Simulation summary

formula & symmetry & system & theory & remark & γ$_{surf}$ [J/m²] \\
\hline
RhAg$_{2}$Zn$_{5}$(100) surface & I4/mmm & 3.9 Å thin film & LDA & doubtful: it includes the strain energy of another functional's geometry & 1.7 \\
AgSbSe(010) surface & Pnma & 6.4 Å thin film & HISS+SOC & doubtful: it includes the strain energy of another functional's geometry & 0.3 \\
Ni$_{3}$CuAl$_{2}$(110) surface & P4/mmm & 4.1 Å thin film & MS-B86bl & doubtful: it includes the strain energy of another functional's geometry & 1.8 \\
Ag$_{3}$CuAl$_{2}$(110) surface & P4mm & 8.6 Å thin film & LDA & doubtful: it includes the strain energy of another functional's geometry & 1.2 \\